Relaxed structures from a DFT study of Y on La's site next to interstitial O in La2O3 (P-3m1)

They can include metastable forms, forms that only their symmetry keeps from distorting, and reference structures, such as a clean host or a free molecule. Many lattices were held, and may come from another functional. Learned potentials proposed many of the starting structures, and made any amorphous part.

A supercell with the defect (47 La, 73 O and 1 Y atoms, charge -1, net moment 1 μB), relaxed in HSE06:
121
Lattice="0 13.6321 0 11.8057 -6.816 0 0 -6.816 -12.254" pbc="T T T"
O 1.977 -3.437 -12.249
O 5.845 3.439 -12.249
O 1.981 2.654 -12.125
La 9.851 -7.951 -10.767
La 5.872 -7.932 -10.767
La 0.012 -4.556 -10.767
La 3.946 -4.56 -10.767
La 7.894 -4.542 -10.762
La 5.912 -1.138 -10.765
La 9.894 -1.114 -10.768
La 7.866 2.275 -10.763
La 1.98 -1.142 -10.718
La 0.045 2.292 -10.712
La 3.916 2.29 -10.709
Y 1.982 5.751 -10.512
O 7.866 -9.079 -10.139
O 1.977 -5.723 -10.085
O 5.937 -5.662 -10.087
O 9.861 -5.681 -10.111
O 0.01 -2.264 -10.081
O 3.948 -2.266 -10.079
O 7.901 -2.264 -10.14
O 5.903 1.131 -10.109
O 9.828 1.157 -10.088
O 0.111 4.62 -10.064
O 3.85 4.615 -10.063
O 1.98 1.062 -9.941
O 5.912 -7.947 -8.342
O 9.835 -7.948 -8.331
O 0.01 -4.538 -8.31
O 3.95 -4.544 -8.313
O 7.898 -4.53 -8.34
O 5.93 -1.135 -8.329
O 9.853 -1.128 -8.343
O 0.005 2.305 -8.275
O 3.955 2.301 -8.271
O 7.864 2.285 -8.342
O 1.979 -1.167 -8.227
O 1.981 5.729 -8.222
La 11.791 -9.09 -7.663
La 5.927 -5.673 -7.666
La 9.847 -5.679 -7.667
La 3.973 -2.278 -7.66
La 7.899 -2.269 -7.683
La 5.919 1.134 -7.665
La 9.836 1.146 -7.667
La 7.868 4.546 -7.682
La 1.978 1.138 -7.62
La 0.008 4.58 -7.636
La 3.951 4.578 -7.634
La 1.98 8.002 -7.624
O 7.873 -6.798 -6.165
O 11.754 -6.791 -6.168
O 1.99 -3.464 -6.151
O 5.944 -3.406 -6.165
O 9.804 -3.369 -6.151
O 4.011 0.015 -6.16
O 7.893 0.021 -6.165
O 11.748 0.016 -6.153
O 9.812 3.41 -6.171
O 4.019 6.828 -6.153
O 5.961 3.443 -6.148
O 1.978 3.485 -6.144
La 1.982 -1.103 -4.71
La 1.98 5.643 -4.655
La 9.852 -7.92 -4.638
La 3.945 -4.537 -4.639
La 7.874 -4.502 -4.621
La 11.8 -4.518 -4.649
La 5.91 -1.105 -4.635
La 9.836 -1.101 -4.633
La 3.965 2.297 -4.647
La 7.89 2.313 -4.622
La 5.929 5.714 -4.632
La 0.016 9.094 -4.64
O 1.98 1.206 -4.096
O 9.83 -5.649 -3.987
O 3.955 -2.26 -4.035
O 7.871 -2.239 -3.964
O 11.787 -2.25 -4.002
O 5.934 1.166 -3.984
O 9.843 1.164 -3.964
O 3.977 4.565 -4.002
O 7.894 4.576 -3.964
O 1.979 7.915 -4.044
O 5.924 7.978 -3.964
O 0.004 11.372 -4.048
O 1.978 -1.007 -2.433
O 7.856 -4.496 -2.166
O 5.901 -1.107 -2.199
O 9.84 -1.106 -2.188
O 0.027 2.29 -2.239
O 3.931 2.289 -2.236
O 7.909 2.319 -2.165
O 1.979 5.593 -2.238
O 5.925 5.707 -2.188
O 9.864 5.71 -2.205
O 0.031 9.112 -2.231
O 3.929 9.109 -2.229
La 3.91 -2.231 -1.569
La 1.978 1.145 -1.567
La 1.979 7.866 -1.585
La 0.048 11.404 -1.57
La 9.858 -5.651 -1.531
La 11.8 -2.271 -1.543
La 7.868 -2.226 -1.536
La 5.907 1.165 -1.529
La 9.873 1.172 -1.537
La 3.965 4.545 -1.542
La 7.9 4.589 -1.536
La 5.893 7.986 -1.537
O 1.979 11.535 -0.166
O 11.679 -6.634 -0.036
O 9.875 -3.387 -0.031
O 7.879 0.023 -0.026
O 4.08 0.179 -0.028
O 5.89 3.423 -0.028
O 9.925 3.447 -0.003
O 0.021 6.761 -0.039
O 3.938 6.753 -0.037
O 7.887 6.839 -0.029
